Calculated properties

r2SCAN+rVV10 predicts that GaN(0001) (initially 0.75 ML NH2 + 0.25 ML NH3 filling the Ga top sites) with 1.0 Cl atoms per nm² in place of NH2 (lateral cell area of 1.05 nm²) (remark: the polar slab has an unscreened field) has a ΔE_vac vs. the unmodified surface (referenced to the potential deep in the slab) of 0.31 eV.